* CaIrIn$_4$ (Cmcm): r²SCAN maximum ρλ over the transport axes 23.0 ×10⁻¹⁶ Ω m²
* Y$_2$HfCo (Pnma): r²SCAN L* (CIELAB colour) 77, a* 1, CIELAB b* 0.00, CIELAB chroma C* 1